Task: estimate the r²SCAN result for tetragonal BaSm2Sc2O7 (#136).
Answer: effective hole mass parallel to the ab plane 5.3 m_e and hole effective mass along the c axis 2.5 m_e

Q: What does r²SCAN give for orthorhombic SrIr6In6 (#71)?
A: The average volume of strontium atoms by Bader partitioning is 17.0 Å³, the average volume of iridium atoms by Bader partitioning is 20.6 Å³ and the average volume of indium atoms by Bader partitioning is 17.2 Å³.

Q: What does r²SCAN give for SrEuO(BO3) (Pnma)?
A: The nearest-neighbour B–O distance is 1.38 Å, the nearest-neighbour Eu–O distance is 2.25 Å and the nearest-neighbour Sr–O distance is 2.38 Å.

Q: What does r²SCAN give for triclinic vanadium(III) sulfide (#2)?
A: The maximum integrated spin magnetization within an atomic sphere is 1.74 Bohr magnetons.

Q: What does r2SCAN+rVV10 give for orthorhombic silicon monoselenide (#74)?
A: The CBM effective mass is 0.30 m_e.

Q: What does r²SCAN give for orthorhombic ordered SnAs0.5P0.5 (#38)?
A: The real dielectric function ε_1(633 nm) is 13 and the optical dielectric constant (imaginary part, 633 nm) is 23.

Q: What does r²SCAN give for tetragonal SrMg2In9 (#123)?
A: The V_zz at the Sr nucleus is 1.33 ×10²¹ V/m², the strontium electric field gradient (EFG) asymmetry parameter is 0.00, the magnitude of e²qQ/h at the Sr site is 9.80 MHz, the highest-frequency Sr NQR line is 1.63 MHz, the V_zz at the Mg nucleus is -0.08 ×10²¹ V/m² and the magnesium electric field gradient (EFG) asymmetry parameter is 0.00.

Q: What does r²SCAN give for trigonal Mn2C (#162)?
A: The average interband contribution to Im(ε) in the 800–2500 nm range is 31.

Task: estimate the r2SCAN+rVV10 result for orthorhombic Y5ZnBi2 (#62).
Answer: mean Bader charge on yttrium atoms 1.28 e, mean Bader charge on zinc atoms -2.42 e and mean Bader charge on bismuth atoms -1.99 e

Q: What does r2SCAN+U+rVV10 shifted to the HSE06 gap give for monoclinic CsAgCoCl4 (#11)?
A: The direct optical absorption onset E_onset at 1 μm⁻¹ is 4.13 eV, the calculated excess of the optical onset over the energy gap is 0.07 eV, the direct optical absorption onset E_onset at 10 μm⁻¹ is 4.43 eV, the α at 589 nm (direct transitions only) is 0.00 per μm and the ideal solar cell efficiency for a 0.5 μm thick absorber with direct absorption only is 0.0 %.

Task: estimate the r²SCAN result for hexagonal Zr3CuAl3Ge2 (#189).
Answer: mean Bader charge on zirconium atoms 1.32 e, mean Bader charge on copper atoms -2.51 e, mean Bader charge on aluminum atoms 1.03 e and mean Bader charge on germanium atoms -2.27 e

Q: What does r²SCAN give for NbFe5Al4 (P4/mmm)?
A: The mean Bader charge on niobium atoms is 0.87 e, the mean Bader charge on iron atoms is -1.34 e and the mean Bader charge on aluminum atoms is 1.45 e.